Simulation summary

compound, system, functional, remark, fraction of the band's vibrational character from the assigned motion [%]
α-cristobalite SiO2(101) surface with 4.9 single silanol groups per nm², "band of the rock of CH2 bonded to C and N (mixed with the rock of CH3 bonded to C; 2 modes per cell) at the reacting site after the step O-H* + SiMe3(NEt2) → O-SiMe2(NEt2)* + CH4, supercell cross-section 1.6 nm²", r2SCAN+rVV10, the product may have lower forms, 43
β-Si3N4(0001) with 6.0 NH2/nm² and 6.0 NH/nm², "band of the skeletal bend at CH bonded to two C and Ru (mixed with the antisymmetric Ru-C stretch of CH bonded to two C and Ru; one mode per cell) at the reacting site after the step N-H* + Ru(EtCp)(dmpd) → N-Ru(EtCp)* + Hdmpd (dmpd = 2,4-dimethylpentadienyl), supercell cross-section 1.5 nm²", r2SCAN+rVV10, the product may have lower forms, 54
"hydroxylated monoclinic HfO2(-111), with 2.3 terminal OH and 2.3 bridging OH per nm²", "band of the Hf-O stretch of OH bonded to two Hf (mixed with the bend of OH bonded to two Hf; the higher in wavenumber of 2 such; one mode per cell) at the reacting site after the step O-H* + HfCl4 → O-HfCl3* + HCl, 1.3 nm² cell", r2SCAN+rVV10, "the product may have lower forms; less sure, as it couples to atoms that were held", 45